4H-silicon carbide, F(C)-Ge(Si), 4H polytype, charge +1, on the C site with 4 Si at 1.89 Å and the Si site with 4 C at 1.89 to 1.90 Å, atom: C with 3 Si at 1.88 to 1.91 Å and 1 Ge at 2.05 Å, 2.0 Å from the defect / PBEsol ΔSCF on r²SCAN geometries (remark: such values missed their lab check) / C 1s core-level shift relative to the same site in the perfect crystal: 0.48 eV / C 1s XPS chemical shift vs. the mean of all carbon sites in the defect-free crystal: 0.51 eV
bare Cu(111), C atom (bonded to 3 H and Al) of intact adsorbed AlMeCl2, coverage 1.14 per nm² / PBEsol ΔSCF on r²SCAN+rVV10 geometries (remark: not checked against measurements) / core-level C 1s binding-energy shift (relative to C bonded to 3 H and Al in gaseous AlMeCl2, after adding the adsorbate-free surface's work function): -2.44 eV
α-cristobalite SiO2(101) with 2.4 OSiMe3 and 2.4 OH per nm², C atom (in C5H5F3O2; bonded to 3 F and C) of reacted trifluoroacetylacetone (enol) (turned into C6H8F3O2 (with CH3 from the slab, on Si)), coverage 0.61 per nm² / HSE06 ΔSCF on r²SCAN+rVV10 geometries (remark: not checked against measurements; one of several forms of this termination; other products may be lower) / core-level C 1s binding-energy shift (relative to C bonded to 3 F and C in gaseous Htfac): -1.57 eV
uncovered (111) face of palladium, C atom (bonded to H, N and C, and to Pd of the surface; one of 2 alike) of intact adsorbed pyridine, surface coverage 0.95 nm⁻² / r²SCAN ΔSCF on r²SCAN+rVV10 geometries (remark: not checked against measurements) / core-level C 1s binding-energy shift (relative to C bonded to H, N and C in gaseous pyridine, after adding the adsorbate-free surface's work function): -1.22 eV / initial-state part of the C 1s shift (relative to C bonded to H, N and C in gaseous pyridine, after adding the adsorbate-free surface's work function): 1.78 eV / final-state (screening) part of the C 1s shift (relative to C bonded to H, N and C in gaseous pyridine, after adding the adsorbate-free surface's work function): -3.00 eV
bare (10-10) face of beta-Si3N4, C atom (bonded to 3 H and Si; C-Si 1.86 Å) of intact adsorbed SiMe3Cl, surface coverage 0.76 nm⁻² / HSE06 ΔSCF on r²SCAN+rVV10 geometries (remark: not checked against measurements; at best metastable, as a reacted form is lower) / C 1s photoelectron line shift in binding energy, with C coordinated to 3 H and one Si in TMCS vapor set to zero: 0.89 eV
SiO2/4H-SiC structure with polar interfaces, C atom (bonded to 1 C at 1.52 Å and 3 Si at 1.97 to 1.98 Å; 1.6 Å from the defect's centre; 3.2 Å into the 4H-SiC from the interface at the C face (000-1) of 4H-SiC) at a Si vacancy (charge +2; 3.8 Å into the 4H-SiC from the interface at the C face (000-1) of 4H-SiC) in a stack / HSE06 ΔSCF (remark: atoms' shifts narrowly missed their lab check; one small model of the interface; atoms move off their sites) / shift in the carbon 1s core-electron binding energy from its mean inside the pristine 4H-SiC: 2.02 eV
hydroxylated m-HfO2(001) at a bridging OH coverage of 7.6 nm⁻², C atom (in C5HF6O2; bonded to 3 F and C; one of 2 alike) of reacted hexafluoroacetylacetone (enol) (split into C5HF6O2 (on Hf) and H (on O)), surface coverage 0.95 nm⁻² / r²SCAN ΔSCF on r²SCAN+rVV10 geometries (remark: not checked against measurements; other products may be lower) / C 1s core-level shift relative to C bonded to 3 F and C in gas-phase Hhfac, averaged over 2 such atoms: -1.62 eV / initial-state part of the C 1s shift (relative to C bonded to 3 F and C in gaseous Hhfac, a mean over 2 such atoms): -0.69 eV / final-state (screening) part of the C 1s shift (relative to C bonded to 3 F and C in gaseous Hhfac, a mean over 2 such atoms): -0.93 eV
hydroxyl-terminated wurtzite ZnO(0001) with bridging OH at a surface density of 5.6 nm⁻², C atom (bonded to O, and to O and Zn of the surface) of intact adsorbed CO, surface coverage 0.92 nm⁻² / r²SCAN ΔSCF on r²SCAN+rVV10 geometries (remark: not checked against measurements; the slab has an unscreened polarization field; a bond of the surface opens) / C 1s binding energy shift relative to C bonded to O in gas-phase CO: -6.35 eV / initial-state contribution to the C 1s core-level shift relative to C bonded to O in gas-phase CO: -1.60 eV / electronic relaxation part of the carbon 1s XPS shift, referenced to C attached to O in CO vapour: -4.75 eV